Formula & Case & Theory & Remark & Specific resistance added to the clean boundary's [fΩ m²] & Specific resistance [fΩ m²] & Mean electron reflection probability [%] & Landauer conductance per area [×10¹⁵ S/m²] \\
\hline
Cl at the Σ7 (111) twist grain boundary in fcc Cu & substituting for Cu, 0.86 solute atoms per nm² & LAK + Landauer transport & the same calculation in r2SCAN missed its lab check on pure metals' clean boundaries; the solute changed the boundary's structure; may not be converged & 0.072 & 0.177 & 16.5 & 0.9316 \\